r²SCAN on r²SCAN+rVV10 geometries run on V_O at the 180° domain wall parallel to (110) in the polar orthorhombic Pca2₁ phase of HfO₂, with the tetragonal pattern reversed and the polar layers in register, charge +2, defect at (0.25, 0.75, 0.25) of the non-polar parent's cell, 3-fold O site, one defect per 73 Å² of wall, wall moving with oxygen crossing the cation plane (remark: not checked against measurements; depends on the cell's width; uncorrected for its images' field, which can attract the wall) finished: migration barrier for the domain-wall step through the defect, easier direction = 0.263 eV, harder-direction activation barrier for a domain-wall step across the defect = 1.287 eV, overall migration barrier of the domain wall past the defect in the easier direction = 1.246 eV, largest overall uphill energy for the domain wall to get past the defect, harder of the two directions = 1.287 eV